Within r²SCAN+rVV10, the reaction Si2H6(g) → Si2H5* + H* (dissociative adsorption) at two top atoms that surface each other across a trough (bare Si and bare Si) on H/Si(110) surface, H-covered everywhere but the reaction site (periodic surface cell, 1.25 nm²) is found to have a length of the new Si-Si bond in the product of 2.37 Å and a length of the new H-Si bond in the product of 1.49 Å.